Computed values

Rh3Ir4 (I4/mmm, no. 139) / DFT (r2SCAN) / unscreened plasma energy of free electrons 8.77 eV / least unscreened plasma energy over polarisations 7.84 eV / plasmonic quality −ε1/ε2 at 633 nm 0.79 / sunlight absorbed by an opaque piece 18 % / daylight through a 10 nm film 9 % / width of hyperbolic range 0.00 eV